We ran MVS on a (110) slab of Heusler MnRh2Al (t_film = 4.2 Å) and found that its total magnetic moment per atom is 1.17 μB/atom.
We ran GGA-PBEsol on a (100) slab of FePdP (space group P4/nmm) (t_film = 7.2 Å) and found that its total magnetic moment per atom is 0.26 μB/atom.
When Tl2MnSnCl6 (space group R-3) is calculated with BEEF-vdW (remark: not the ground state), the total magnetic moment per atom is 0.50 μB/atom.
We ran HSE on a (100) slab of Fe2Pd8Au (space group C2/m) (t_film = 13.2 Å) and found that its total magnetic moment per atom is 0.87 μB/atom.
When a (100) slab of UBiTe (space group P4/nmm) (t_film = 6.5 Å) is calculated with HSE, the total magnetic moment per atom is 0.85 μB/atom.
We ran LDA on CsFeGaF6 (space group P312) and found that its total magnetic moment per atom is 0.44 μB/atom.
We ran GGA-PBEsol on a (010) slab of Ru2Si (t ≈ 8 Å, outermost Ru atoms replaced with Co) and found that its total magnetic moment per atom is 0.32 μB/atom.
We ran MS-PBEl on CrRh2Pt3 (space group Cm) and found that its total magnetic moment per atom is 0.35 μB/atom.
When Ta2CrS6 (space group P-31m) is calculated with HSE06+D3(BJ), the total magnetic moment per atom is 0.22 μB/atom.
When TaNb3Mn2Ru6 (space group I4mm) is calculated with PBEsol+SOC, the total magnetic moment per atom is 0.72 μB/atom.
We ran TM on Yb2CoNi3Si4 (space group C222) (remark: 4f moments left out) and found that its total magnetic moment per atom is 0.07 μB/atom.
When a (010) slab of WIrCo2 (space group Cmcm) (t_film = 8.9 Å) is calculated with GGA-PBEsol, the total magnetic moment per atom is 0.16 μB/atom.
When the (10-11) surface of IrPt3Ni3 (space group R-3) (11.0 Å film) is calculated with r2SCAN+rVV10, the total magnetic moment per atom is 0.69 μB/atom.
When a (001) slab of MnCo4Ge6 (space group I-42m) (t_film = 12.8 Å) is calculated with LDA, the total magnetic moment per atom is 0.41 μB/atom.
When the (10-10) surface of IrCo4Pt (space group P-3m1) (4.5 Å film) is calculated with GGA-PBEsol, the total magnetic moment per atom is 1.36 μB/atom.
We ran GGA-PBEsol on BaCoSe2O8 (space group C2/m) (remark: doubtful: the cell isn't fully relaxed) and found that its total magnetic moment per atom is 0.25 μB/atom.